## fully passivated Si(100)-2×1 with one NH2 on each dimer atom along one side of the row and one H on each along the other, band of the Si-H stretch of SiH bonded to three Si (3 modes per cell) at the reacting site after the step N-H* + HfCl4 → N-HfCl3* + HCl, simulation cell of 1.2 nm²
PBEsol results
remark: the product may have lower forms
ω_harm (intensity-weighted mean): 2105 cm-1